First-principles data

## OH-terminated α-cristobalite SiO<sub>2</sub>(101) with 4.9 single Si-OH groups per nm², band of the bend of CH bonded to two O (mixed with the antisymmetric O-C stretch of CH bonded to two O; the higher in wavenumber of 2 such; one mode per cell) at the reacting site after the step O-Ru(C5H5)* + HCOOH → O-Ru(O2CH)* + CpH (earlier: RuCp2 binds at O-H and loses Cp as CpH), 1.6 nm² supercell
rev-vdW-DF2 results
remark: not checked against measurements; the product may have lower forms
IR intensity per cell with the field normal to the surface: 0.5 km/mol